crystal; case; method; remark; work function of the uncoated surface [eV]
unmodified tantalum (110); ordered monolayer of the carboxylic acid C8H8O2 (R-COOH → RCOO* + ½ H2, R = benzyl), 4.35 molecules/nm², 2 per cell; BEEF-vdW on rev-vdW-DF2 geometries; not checked against measurements; 5.00
unmodified iridium (111); ordered monolayer of the carboxylic acid C8H8O2 (R-COOH → RCOO* + ½ H2, R = benzyl), 3.93 molecules/nm², 2 per cell; optB88-vdW on rev-vdW-DF2 geometries; "not checked against measurements; noisy by about 0.05 eV"; 5.77
bare Al(111); ordered monolayer of the alcohol C8H18O (R-OH → RO* + ½ H2, R = octyl), 3.63 molecules per nm², 1 per cell; optB88-vdW on rev-vdW-DF2 geometries; "not checked against measurements; noisy by about 0.05 eV"; 4.22
bare Cu(100); ordered monolayer of the carboxylic acid C12H25NO2 (R-COOH → RCOO* + ½ H2, R = 11-aminoundecyl), 5.26 molecules per nm², 2 per cell; optB88-vdW on rev-vdW-DF2 geometries; "not checked against measurements; noisy by about 0.05 eV"; 4.85
unmodified platinum (111); ordered monolayer of the phosphonic acid C7H9O3P (R-PO(OH)2 → RPO3H* + ½ H2, R = benzyl), 3.75 molecules/nm², 1 per cell; optB88-vdW on rev-vdW-DF2 geometries; "not checked against measurements; noisy by about 0.05 eV"; 6.00